First-principles data

## orthorhombic Ca-Pd compound Ca3Pd (Pnma, No. 62)
TM results
N(E) within ~0.4 eV of E_F: 0.685 states/eV per atom

## Hf2Ta3NbC6 (P-1), neutral Ta-on-Hf antisite, 24-atom cell
DFT (LDA) results
N(E) within ~0.4 eV of E_F: 0.305 states/eV per atom

## tetragonal ZnCu2CaBa2O6 (P4/mmm, No. 123), neutral O monovacancy (VO) (5-fold site), simulation box of 48 atoms
DFT-PBEsol results
N(E) within ~0.4 eV of E_F: 0.134 states/eV per atom

## CuAl5 (P-3m1), Ag substituting for Cu, 1 in 4
rev-vdW-DF2 results
N(E) within ~0.4 eV of E_F: 0.395 states/eV per atom

## rhombohedral Zr5Se7O (R3m, No. 160)
DFT-r2SCAN results
N(E) within ~0.4 eV of E_F: 0.309 states/eV per atom
alloy formation enthalpy from the R-3m parent compounds Zr5O8 and Zr5Se8: 0.775 meV/atom

## tetragonal titanium tantalum niobium telluride (Ti4Ta3NbTe4) (I4mm, No. 107)
TM results
N(E) within ~0.4 eV of E_F: 0.704 states/eV per atom

## trigonal Pt-Ni-Cu-Al compound Pt2NiCuAl6 (P3m1, No. 156)
HLE17 results
N(E) within ~0.4 eV of E_F: 0.213 states/eV per atom

## orthorhombic Pt-Ni compound Pt3Ni5 (Cmmm, No. 65), neutral Pt monovacancy (VPt) (next to 10 Ni and 2 Pt), simulation box of 32 atoms
DFT-PBEsol results
N(E) within ~0.4 eV of E_F: 1.504 states/eV per atom
spin polarization P close to the Fermi level: -45.76 %
cell spin magnetic moment: 17.21 μB
largest atomic spin magnetic moment: 0.775 μB

## tetragonal Y-Al compound Y3Al2 (P4/mbm, No. 127), neutral Al on the Y site (AlY) (6-fold site), simulation box of 30 atoms
rev-vdW-DF2 results
N(E) within ~0.4 eV of E_F: 1.171 states/eV per atom

## D03 triiron silicide, Be substituting for Si (BeSi), substitution level 1/8
DFT-r2SCAN results
N(E) within ~0.4 eV of E_F: 0.748 states/eV per atom
spin polarization P close to the Fermi level: -44.04 %
largest atomic spin magnetic moment: 2.656 μB

## monoclinic Al3GaN2As2 (Pm, No. 6), neutral Ga monovacancy (VGa), simulation box of 32 atoms
DFT-r2SCAN results
N(E) within ~0.4 eV of E_F: 0.212 states/eV per atom

## monoclinic calcium silver tin silicide (Ca3Ag6Sn4Si2) (C2/m, No. 12)
vdW-DF results
N(E) within ~0.4 eV of E_F: 0.337 states/eV per atom

## tetragonal strontium ruthenium silicide (SrRuSi3) (I4mm, No. 107)
DFT-r2SCAN results
N(E) within ~0.4 eV of E_F: 0.468 states/eV per atom

## hcp nickel (P6_3/mmc, No. 194), Pd on a lattice site (PdNi), substitution level 1/36
DFT-PBEsol results
N(E) within ~0.4 eV of E_F: 1.619 states/eV per atom
spin polarization P close to the Fermi level: -71.61 %
cell spin magnetic moment: 23.32 μB
largest atomic spin magnetic moment: 0.688 μB

## Sc2SbBi (R-3m), neutral Bi-on-Sb antisite, 28-atom cell
DFT-PBEsol results
N(E) within ~0.4 eV of E_F: 0.226 states/eV per atom

## AgCu2I4 (P-42m)
DFT-PBEsol results
N(E) within ~0.4 eV of E_F: 0.710 states/eV per atom

## monoclinic zirconium titanium tin telluride (Zr2TiSnTe8) (P2/m, No. 10)
DFT (LDA) results
N(E) within ~0.4 eV of E_F: 0.449 states/eV per atom

## hexagonal Ta-Nb-Co compound Ta3NbCo12 (P-6m2, No. 187)
MS-PBEl results
N(E) within ~0.4 eV of E_F: 0.796 states/eV per atom

## tetragonal Pd-Au-In compound Pd9AuIn2 (P4/mmm, No. 123), neutral In monovacancy (VIn), simulation box of 24 atoms
DFT-PBEsol results
N(E) within ~0.4 eV of E_F: 0.943 states/eV per atom

## tetragonal Sc-Ti-Al compound ScTi2Al4 (I4/mmm, No. 139), neutral Ti on the Sc site (TiSc), simulation box of 28 atoms
DFT (LDA) results
N(E) within ~0.4 eV of E_F: 0.912 states/eV per atom

## cubic scandium aluminum oxide (Sc3AlO) (Pm-3m, No. 221), Zn substituting for Al (ZnAl), substitution level 1/8
BEEF-vdW results
N(E) within ~0.4 eV of E_F: 0.653 states/eV per atom

## trigonal silver bismuth oxide (Ag5Bi2O6) (P-31m, No. 162)
rev-vdW-DF2 results
N(E) within ~0.4 eV of E_F: 0.278 states/eV per atom

## gamma-CuTi-type AgTi, Pb substituting for Ti (PbTi), substitution level 1/16
DFT-r2SCAN results
N(E) within ~0.4 eV of E_F: 0.538 states/eV per atom

## cubic Hf-Pt-Ni-Zn compound HfPtNiZn (F-43m, No. 216)
DFT (LDA) results
N(E) within ~0.4 eV of E_F: 0.605 states/eV per atom